First-principles data

At the r2SCAN level, In2NbBr6 [C2/m] shows a formation energy of -1.03 eV/atom.
According to mBEEF, tetragonal V<sub>4</sub>FeS<sub>4</sub> [I4/m] (remark: doubtful: it includes the strain energy of another functional's geometry) has a formation energy of -0.84 eV/atom.
At the PBEsol level, monoclinic La<sub>4</sub>As<sub>2</sub>SbBi [P2/m] shows a formation energy of -1.33 eV/atom.
According to PBEsol, rhombohedral Zr<sub>5</sub>Al<sub>2</sub>C<sub>3</sub> [R-3m] has a formation energy of -0.77 eV/atom.
According to PBEsol, orthorhombic Cu<sub>2</sub>HgGeS<sub>4</sub> [Ama2] has a formation energy of -0.25 eV/atom.
At the r2SCAN level, ZrScTi2Ni8Zn4 [I4/mmm] shows a formation energy of -0.41 eV/atom.
At the vdW-DF-cx level, orthorhombic La<sub>3</sub>Fe<sub>2</sub>Ge<sub>2</sub> [Immm] (remark: doubtful: it includes the strain energy of another functional's geometry) shows a formation energy of -0.47 eV/atom.
At the mBEEF level, trigonal CoNi<sub>3</sub>Cu<sub>2</sub> [P3m1] (remark: doubtful: it includes the strain energy of another functional's geometry) shows a formation energy of 0.02 eV/atom.
According to MACE-MPA-0 (machine-learned potential), trigonal Fe<sub>3</sub>Co<sub>4</sub>Ni<sub>3</sub> [P3m1] has a formation energy of 0.05 eV/atom.
According to MS-B86bl, NbPt6Zn [Amm2] (remark: doubtful: it includes the strain energy of another functional's geometry) has a formation energy of -0.60 eV/atom.
At the HSE06 level, tetragonal MgCdSi<sub>2</sub>As<sub>4</sub> [I-4] shows a formation energy of -0.31 eV/atom.
At the HSE06 level, BiPSe3 [P21/m] (remark: doubtful: it includes the strain energy of another functional's geometry) shows a formation energy of -0.08 eV/atom.
According to PBEsol, Al3Ga3P2As4 [P3m1] has a formation energy of -0.40 eV/atom.
According to HSE06, tetragonal Li<sub>8</sub>Ge [I4/mmm] (remark: doubtful: it includes the strain energy of another functional's geometry) has a formation energy of -0.14 eV/atom.
At the rev-vdW-DF2 level, orthorhombic Ga<sub>2</sub>O<sub>2</sub>ClBr [Pmm2] shows a formation energy of -1.60 eV/atom.
At the HSE06 level, trigonal Na<sub>2</sub>PbMnP<sub>2</sub>O<sub>8</sub> [P-3m1] shows a formation energy of -2.24 eV/atom.